Relaxed structures from a DFT study of the reaction SiH2I2(g) → SiH2I* + I* (dissociative adsorption; SiH2I goes to the Si rest atom and I to the Si adatom) at an adatom and the nearest rest atom (bare Si and bare Si) on clean Si(111)-2×2 with adatoms

They can include metastable forms and reference structures, such as a clean host or a free molecule. Learned potentials proposed many of the starting structures, and made any amorphous part.

A slab (H14I2Si100), relaxed in r2SCAN+rVV10 with the first 36 atoms held:
116
Lattice="13.3149 0 0 6.6575 11.5311 0 0 0 32.5" pbc="T T F"
H 0 0 6
H 6.657 0 6
H 3.329 1.922 6
H 9.986 1.922 6
H 6.658 3.844 6
H 13.315 3.844 6
H 3.329 5.766 6
H 9.986 5.766 6
H 6.657 7.687 6
H 13.315 7.687 6
H 9.986 9.609 6
H 16.644 9.609 6
Si 0 0 7.49
Si 6.657 0 7.49
Si 3.329 1.922 7.49
Si 9.986 1.922 7.49
Si 6.658 3.844 7.49
Si 13.315 3.844 7.49
Si 3.329 5.766 7.49
Si 9.986 5.766 7.49
Si 6.657 7.687 7.49
Si 13.315 7.687 7.49
Si 9.986 9.609 7.49
Si 16.644 9.609 7.49
Si 2.219 0 8.275
Si 8.877 0 8.275
Si 5.548 1.922 8.275
Si 12.205 1.922 8.275
Si 2.219 3.844 8.275
Si 8.877 3.844 8.275
Si 5.548 5.766 8.275
Si 12.205 5.766 8.275
Si 8.877 7.687 8.275
Si 15.534 7.687 8.275
Si 5.548 9.609 8.275
Si 12.205 9.609 8.275
Si 2.215 0.007 10.637
Si 5.549 1.921 10.589
Si 12.213 1.923 10.637
Si 2.216 3.837 10.636
Si 8.873 3.85 10.638
Si 5.556 5.765 10.637
Si 12.205 5.766 10.589
Si 8.871 7.681 10.636
Si 15.53 7.694 10.637
Si 5.548 9.61 10.589
Si 12.212 9.61 10.637
Si 15.53 11.526 10.637
Si 4.45 0.021 11.397
Si 7.743 1.922 11.397
Si 4.451 3.822 11.393
Si 11.107 3.865 11.395
Si 14.401 5.764 11.392
Si 4.451 7.708 11.393
Si 11.105 7.667 11.392
Si 7.743 9.61 11.395
Si 17.766 11.512 11.393
Si 1.109 1.922 11.46
Si 7.767 5.766 11.461
Si 14.424 9.611 11.458
Si 4.477 3.776 13.746
Si 11.133 3.912 13.749
Si 14.349 5.764 13.743
Si 11.13 7.621 13.743
Si 4.477 7.753 13.745
Si 7.69 9.611 13.749
Si 17.793 11.468 13.745
Si 4.475 0.068 13.751
Si 7.69 1.924 13.752
Si 14.424 1.924 13.836
Si 7.767 5.767 13.836
Si 14.422 9.613 13.832
Si 9.987 1.923 14.176
Si 3.33 5.764 14.169
Si 9.986 9.609 14.175
Si 13.316 7.694 14.642
Si 16.636 9.611 14.645
Si 0.004 0.008 14.657
Si 3.319 1.924 14.659
Si 13.318 3.839 14.658
Si 6.66 3.853 14.66
Si 9.978 5.766 14.659
Si 6.661 7.682 14.657
Si 13.317 11.527 14.661
Si 3.334 5.76 16.441
Si 9.982 9.617 16.449
Si 9.982 1.928 16.45
Si 13.237 7.562 17.036
Si 16.788 9.613 17.041
Si 6.581 0.129 17.066
Si 3.472 1.929 17.063
Si 6.58 3.722 17.063
Si 13.239 3.975 17.061
Si 10.132 5.769 17.062
Si 6.584 7.816 17.059
Si 19.897 11.409 17.06
Si 15.586 7.592 17.539
Si 8.929 0.095 17.572
Si 12.094 1.925 17.575
Si 8.928 3.751 17.577
Si 15.586 3.947 17.578
Si 5.434 5.771 17.578
Si 8.931 7.786 17.575
Si 12.096 9.609 17.569
Si 8.931 11.44 17.576
Si 5.544 1.927 18.181
Si 12.209 5.776 18.178
Si 18.856 9.611 18.17
Si 9.984 1.917 18.858
Si 16.628 5.79 18.853
Si 9.991 9.61 18.855
H 14.167 8.947 19.568
H 16.375 9.751 20.291
Si 15.006 9.375 20.71
I 13.902 11.322 21.673
I 15.164 7.478 22.238

A slab (H14I2Si100), relaxed in r2SCAN+rVV10 with the first 36 atoms held:
116
Lattice="13.3149 0 0 6.6575 11.5311 0 0 0 32.5" pbc="T T F"
H 0 0 6
H 6.657 0 6
H 3.329 1.922 6
H 9.986 1.922 6
H 6.658 3.844 6
H 13.315 3.844 6
H 3.329 5.766 6
H 9.986 5.766 6
H 6.657 7.687 6
H 13.315 7.687 6
H 9.986 9.609 6
H 16.644 9.609 6
Si 0 0 7.49
Si 6.657 0 7.49
Si 3.329 1.922 7.49
Si 9.986 1.922 7.49
Si 6.658 3.844 7.49
Si 13.315 3.844 7.49
Si 3.329 5.766 7.49
Si 9.986 5.766 7.49
Si 6.657 7.687 7.49
Si 13.315 7.687 7.49
Si 9.986 9.609 7.49
Si 16.644 9.609 7.49
Si 2.219 0 8.275
Si 8.877 0 8.275
Si 5.548 1.922 8.275
Si 12.205 1.922 8.275
Si 2.219 3.844 8.275
Si 8.877 3.844 8.275
Si 5.548 5.766 8.275
Si 12.205 5.766 8.275
Si 8.877 7.687 8.275
Si 15.534 7.687 8.275
Si 5.548 9.609 8.275
Si 12.205 9.609 8.275
Si 2.215 0.007 10.638
Si 5.547 1.922 10.588
Si 12.212 1.921 10.636
Si 2.215 3.837 10.638
Si 8.873 3.85 10.636
Si 5.555 5.766 10.637
Si 12.206 5.766 10.588
Si 8.873 7.682 10.637
Si 15.53 7.694 10.637
Si 5.548 9.608 10.588
Si 12.213 9.61 10.637
Si 15.531 11.525 10.637
Si 4.45 0.021 11.395
Si 7.741 1.921 11.392
Si 4.45 3.823 11.394
Si 11.11 3.866 11.392
Si 14.401 5.766 11.395
Si 4.45 7.708 11.395
Si 11.108 7.668 11.393
Si 7.743 9.61 11.396
Si 17.767 11.507 11.393
Si 14.423 1.922 11.461
Si 7.767 5.765 11.459
Si 14.425 9.61 11.461
Si 4.477 0.066 13.75
Si 7.693 1.922 13.741
Si 4.477 3.778 13.748
Si 11.133 3.907 13.74
Si 14.346 5.765 13.75
Si 11.134 7.62 13.746
Si 17.789 7.756 13.75
Si 17.791 11.465 13.742
Si 14.421 1.923 13.837
Si 7.768 5.767 13.834
Si 7.688 9.612 13.75
Si 14.425 9.61 13.838
Si 9.988 1.919 14.171
Si 3.328 5.765 14.173
Si 9.985 9.607 14.172
Si 13.315 0.008 14.661
Si 3.319 1.922 14.653
Si 6.663 3.849 14.651
Si 13.314 3.838 14.659
Si 9.98 5.763 14.652
Si 6.659 7.682 14.655
Si 13.318 7.694 14.658
Si 16.636 9.612 14.661
Si 13.321 11.527 14.656
Si 9.98 1.93 16.433
Si 16.639 5.774 16.449
Si 9.983 9.621 16.447
Si 6.588 3.726 17.05
Si 6.59 0.124 17.059
Si 3.461 1.928 17.055
Si 13.234 3.972 17.063
Si 10.128 5.766 17.05
Si 13.237 7.562 17.062
Si 6.583 7.816 17.058
Si 16.786 9.619 17.066
Si 19.89 11.412 17.064
Si 8.938 0.114 17.58
Si 12.076 1.928 17.582
Si 8.937 3.745 17.579
Si 15.582 3.946 17.573
Si 5.438 5.768 17.572
Si 15.586 7.599 17.573
Si 8.931 7.782 17.561
Si 12.093 9.612 17.573
Si 8.923 11.441 17.573
Si 5.542 1.926 18.149
Si 12.195 5.768 18.18
Si 5.548 9.609 18.18
Si 9.984 1.937 18.867
Si 3.33 5.768 18.853
Si 9.983 9.61 18.852
H 7.002 2.931 20.443
I 8.129 5.97 20.716
Si 7.691 3.702 21.505
I 9.784 2.51 22.049
H 6.931 3.782 22.768

A slab (H14I2Si100), relaxed in r2SCAN+rVV10 with the first 36 atoms held:
116
Lattice="13.3149 0 0 6.6575 11.5311 0 0 0 32.5" pbc="T T F"
H 0 0 6
H 6.657 0 6
H 3.329 1.922 6
H 9.986 1.922 6
H 6.658 3.844 6
H 13.315 3.844 6
H 3.329 5.766 6
H 9.986 5.766 6
H 6.657 7.687 6
H 13.315 7.687 6
H 9.986 9.609 6
H 16.644 9.609 6
Si 0 0 7.49
Si 6.657 0 7.49
Si 3.329 1.922 7.49
Si 9.986 1.922 7.49
Si 6.658 3.844 7.49
Si 13.315 3.844 7.49
Si 3.329 5.766 7.49
Si 9.986 5.766 7.49
Si 6.657 7.687 7.49
Si 13.315 7.687 7.49
Si 9.986 9.609 7.49
Si 16.644 9.609 7.49
Si 2.219 0 8.275
Si 8.877 0 8.275
Si 5.548 1.922 8.275
Si 12.205 1.922 8.275
Si 2.219 3.844 8.275
Si 8.877 3.844 8.275
Si 5.548 5.766 8.275
Si 12.205 5.766 8.275
Si 8.877 7.687 8.275
Si 15.534 7.687 8.275
Si 5.548 9.609 8.275
Si 12.205 9.609 8.275
Si 2.215 0.007 10.637
Si 5.547 1.923 10.588
Si 12.213 1.922 10.637
Si 2.215 3.838 10.637
Si 8.874 3.85 10.636
Si 5.556 5.766 10.637
Si 12.206 5.766 10.588
Si 8.873 7.681 10.637
Si 15.53 7.694 10.637
Si 5.548 9.609 10.589
Si 12.213 9.609 10.637
Si 15.53 11.525 10.637
Si 4.45 0.021 11.393
Si 7.742 1.923 11.392
Si 4.45 3.824 11.395
Si 11.109 3.866 11.393
Si 14.401 5.765 11.396
Si 4.45 7.708 11.395
Si 11.108 7.667 11.395
Si 7.743 9.609 11.394
Si 17.765 11.51 11.394
Si 1.11 1.922 11.46
Si 7.768 5.765 11.46
Si 14.425 9.609 11.46
Si 4.477 0.068 13.746
Si 7.69 1.924 13.742
Si 4.477 3.778 13.749
Si 11.134 3.912 13.745
Si 14.347 5.765 13.75
Si 11.134 7.621 13.748
Si 17.791 7.755 13.749
Si 7.69 9.61 13.747
Si 17.79 11.468 13.747
Si 1.109 1.923 13.836
Si 7.768 5.764 13.836
Si 14.424 9.61 13.835
Si 9.984 1.926 14.17
Si 3.328 5.766 14.175
Si 9.987 9.61 14.171
Si 13.318 0.008 14.655
Si 3.321 1.922 14.656
Si 6.662 3.849 14.657
Si 13.317 3.837 14.659
Si 9.979 5.765 14.658
Si 6.662 7.68 14.654
Si 13.318 7.694 14.657
Si 16.635 9.611 14.656
Si 13.319 11.527 14.652
Si 9.987 1.92 16.439
Si 9.981 9.611 16.446
Si 16.639 5.772 16.452
Si 6.589 0.125 17.05
Si 3.477 1.922 17.059
Si 6.584 3.714 17.061
Si 13.238 3.967 17.063
Si 10.133 5.764 17.061
Si 13.24 7.562 17.06
Si 6.587 7.809 17.055
Si 16.788 9.612 17.058
Si 19.899 11.41 17.056
Si 8.934 0.098 17.574
Si 12.086 1.919 17.577
Si 8.933 3.744 17.57
Si 2.272 3.937 17.57
Si 5.437 5.763 17.572
Si 15.585 7.598 17.581
Si 8.933 7.781 17.571
Si 12.096 9.611 17.563
Si 8.93 11.439 17.571
Si 5.551 1.915 18.177
Si 12.206 5.766 18.179
Si 5.554 9.609 18.163
Si 9.985 1.904 18.856
Si 3.327 5.762 18.854
Si 9.987 9.612 18.85
H 17.058 8.853 20.548
I 14.032 9.966 20.734
Si 16.309 9.626 21.559
I 10.822 0.215 21.919
H 16.227 8.945 22.867
